Formula, Symmetry, Theory, Result
intermetallic La3Co3Au, No. 11, r²SCAN, mean Bader charge on lanthanum atoms 1.16 e; mean Bader charge on cobalt atoms -0.60 e; mean Bader charge on gold atoms -1.68 e
Zr2Cu2Sn, Cmmm, r²SCAN, mean Bader charge on zirconium atoms 1.34 e; mean Bader charge on copper atoms -0.90 e; mean Bader charge on tin atoms -0.89 e